AM05 gives BaO (F-43m) an aggregate compressional wave velocity VP of 3.718 km s⁻¹, a speed of sound (shear waves, polycrystal) of 1.442 km s⁻¹ and an elastic-constant Debye temperature TD of 164.9 K. In experiments on BaO (rock salt, Fm-3m), the longitudinal speed of sound is 4.528 km/s (296 K, adiabatic, Hill average of single-crystal constants, ultrasonic pulse), the transverse speed of sound is 2.473 km/s (280 K, adiabatic, Hill average of single-crystal constants, ultrasonic pulse) and the Debye temperature is 291.6 K (298 K, from elastic constants, Hill average of single-crystal constants).
GAM gives Sr2Cu2SiGe3 (Pm) (remark: doubtful: it includes the strain energy of another functional's geometry) an excess enthalpy over a mechanical mixture of Cmcm SrCuSi2 and Cmcm SrCuGe2 of 5.062 meV per atom.